* bare Ru(0001), surface Ru atom (bonded to H and 9 Ru, and to Si of the adsorbate; 0.1 Å above the adsorbate-free surface's top heavy atom; one of 3 alike) beside reacted SiH3(NMe2) (split into C2H6NSi (on Ru) and 3 × H (on Ru)), coverage 0.99 per nm²: r2SCAN ΔSCF on r2SCAN+rVV10 geometries (remark: its lab check passed, but had no case like this; other products may be lower) core-level Ru 3d5/2 binding energy (from the Fermi level, calibrated to one measured line) 279.61 eV, core-level Ru 3d5/2 binding-energy shift (relative to the substrate's own line) -0.38 eV, initial-state part of the Ru 3d5/2 shift (relative to the substrate's own line) -0.39 eV, final-state (screening) part of the Ru 3d5/2 shift (relative to the substrate's own line) 0.01 eV
* a-InGaZnO<sub>4</sub> model prepared by cooling at 270 K/ps, H atom (of a hydroxyl; nearest O at 0.982 and 1.72 Å; its O has Ga at 1.96 Å (which has 5 O), Ga at 1.99 Å (5 O)) at interstitial H (charge -1; as a hydroxyl; nearest metals Ga at 2.6 Å, Zn at 2.6 Å, Ga at 2.7 Å, Zn at 2.7 Å and In at 3.0 Å): r2SCAN meta-GGA (remark: such values missed their lab check, which had only other elements; a learned potential made the glass; it may ionize in a larger cell; metals trap two of the electrons, and in HSE06 such forms are almost never as stable as charge +1; includes a lasting rearrangement of the glass) quadrupole coupling C_Q of ²H 0.237 MHz, field-gradient asymmetry η 0.01
* a-SiO<sub>2</sub> (4.1 OH/nm²), bis(2,4-dimethylpentadienyl)ruthenium adsorbed on a full inhibitor layer of acetic acid (bound by AcOH + OH* → C2H3O2* + H2O; 3.4 per nm²), 1.45 nm² cell: rev-vdW-DF2//r2SCAN+rVV10 (remark: not checked against measurements; one patch of a glass that a learned potential made; the slab has a lower form) molecular adsorption energy (negative if bound) -0.68 eV